Calculated properties

formula  symmetry  system  theory  remark  result
monoclinic hafnium oxide  P2₁/c  tantalum dopant on a hafnium site complexed with a magnesium dopant on a hafnium site, charge -2, spin 1/2, about C1 symmetry, nucleus: Hf with 7 O at 2.06 to 2.24 Å, 3.44 Å from the atom with the most spin  PBEsol on HSE06 geometries  -  atomic spin population (Voronoi partitioning) 0.024 electrons
Si (silicon)  -  antimony at a substitutional site complexed with gold at a substitutional site, charge 0, spin 1, about C3v symmetry, nucleus: Au with 3 Si at 2.39 to 2.40 Å and 1 Sb at 2.62 Å, part of the defect and with the most spin  r2SCAN on HSE06 geometries  the ground state is unsure  atomic spin population (Voronoi partitioning) 0.343 electrons
4H-silicon carbide  -  magnesium dopant on a silicon site complexed with a gallium dopant on a silicon site, 4H polytype, charge -1, spin 1, on the hexagonal site of Si and the quasi-cubic site of Si, about C1 symmetry, nucleus: Si with 4 C at 1.85 to 1.89 Å, 5.02 Å from the atom with the most spin  r2SCAN on HSE06 geometries  the ground state is unsure  atomic spin population (Voronoi partitioning) 0.000 electrons
ZnO (zinc oxide)  -  rhodium dopant on a zinc site, charge 0, spin 3/2, about C3v symmetry, nucleus: Rh with 4 O at 2.11 to 2.14 Å, part of the defect and with the most spin  PBEsol on HSE06 geometries  -  atomic spin population (Voronoi partitioning) 2.128 electrons
GaN (gallium nitride)  -  zinc dopant on a gallium site complexed with a magnesium dopant on a gallium site, charge -1, spin 1/2, about C1 symmetry, nucleus: Ga with 4 N at 1.92 to 1.95 Å, 1.92 Å from the atom with the most spin, mean of 2 alike  hybrid DFT (HSE06)  -  atomic spin population (Voronoi partitioning) -0.005 electrons; l = 0 projected spin population in the atom's PAW sphere -0.005 electrons; p-projected spin magnetization within the atom's PAW sphere -0.011 electrons; d-projected spin magnetization within the atom's PAW sphere 0.009 electrons
hexagonal lanthanum oxide  P-3m1  yttrium dopant on a lanthanum site complexed with an aluminum dopant on a lanthanum site, charge -1, spin 1/2, about Cs symmetry, nucleus: Y with 7 O at 2.20 to 2.99 Å and 1 Al at 3.19 Å, part of the defect and with the most spin  DD-PBE0 on HSE06 geometries  -  atomic spin population (Voronoi partitioning) 0.108 electrons
AlN (aluminum nitride)  -  aluminum vacancy complexed with a hafnium dopant on an aluminum site, charge 0, spin 1, about Cs symmetry, nucleus: Hf with 5 N at 1.95 to 2.60 Å, part of the defect, 4.3 Å from the atom with the most spin  r2SCAN on HSE06 geometries  -  atomic spin population (Voronoi partitioning) 0.006 electrons
rutile titanium dioxide  -  chromium dopant on a titanium site, charge 0, spin 1, about C2 symmetry, nucleus: Ti with 6 O at 1.90 to 2.01 Å, 2.93 Å from the atom with the most spin, mean of 2 alike  r2SCAN on HSE06 geometries  -  atomic spin population (Voronoi partitioning) 0.011 electrons
MgO (magnesium oxide)  -  mercury dopant on a magnesium site, charge +2, spin 1, about Oh symmetry, nucleus: Hg with 6 O at 2.15 to 2.16 Å, part of the defect and with the most spin  hybrid DFT (HSE06)  -  atomic spin population (Voronoi partitioning) 0.392 electrons; l = 0 projected spin population in the atom's PAW sphere -0.048 electrons; p-projected spin magnetization within the atom's PAW sphere -0.050 electrons; d-projected spin magnetization within the atom's PAW sphere 0.458 electrons
baddeleyite (zirconia)  -  palladium dopant on a zirconium site, charge +1, spin 1/2, about C1 symmetry, nucleus: Zr with 7 O at 2.03 to 2.39 Å, 2.39 Å from the atom with the most spin  r2SCAN on HSE06 geometries  a lower, rearranged state exists  atomic spin population (Voronoi partitioning) -0.009 electrons
α-quartz silica  P3₂21  zirconium dopant on a silicon site complexed with a zirconium dopant on a silicon site, charge -1, spin 1/2, about C1 symmetry, nucleus: O with 2 Zr at 1.93 to 1.98 Å, 1.98 Å from the atom with the most spin  r2SCAN on HSE06 geometries  a lower, rearranged state exists  atomic spin population (Voronoi partitioning) 0.079 electrons
cubic yttrium oxide  Ia-3  yttrium vacancy complexed with a nitrogen dopant on an oxygen site, charge +1, spin 1/2, on the Y site with 6 O at a mean 2.28 Å, about C1 symmetry, nucleus: Y with 6 O at 2.16 to 2.80 Å, 3.72 Å from the atom with the most spin  hybrid DFT (HSE06)  -  atomic spin population (Voronoi partitioning) 0.002 electrons; p-projected spin magnetization within the atom's PAW sphere 0.001 electrons; d-projected spin magnetization within the atom's PAW sphere 0.001 electrons
β-Si3N4  P63/m  Si on N's site next to Ti on Si's site, charge +3, spin 1, on the N site with 3 Si at a mean 1.74 Å, about Cs symmetry, nucleus: Ti with 6 N at 2.47 to 2.61 Å and 3 Si at 2.71 to 2.80 Å, part of the defect and with the most spin  hybrid DFT (HSE06)  -  atomic spin population (Voronoi partitioning) 1.730 electrons; l = 0 projected spin population in the atom's PAW sphere 0.015 electrons; p-projected spin magnetization within the atom's PAW sphere 0.010 electrons; d-projected spin magnetization within the atom's PAW sphere 1.516 electrons
HfZrO₄ (HZO)  Pc  tantalum dopant on a hafnium site complexed with a lanthanum dopant on a zirconium site, polar orthorhombic phase, Hf and Zr in alternate (001) planes, charge +1, spin 1/2, about C1 symmetry, nucleus: La with 8 O at 2.29 to 2.88 Å, part of the defect, 2.32 Å from the atom with the most spin  DD-PBE0 on HSE06 geometries  a lower, rearranged state exists  atomic spin population (Voronoi partitioning) 0.032 electrons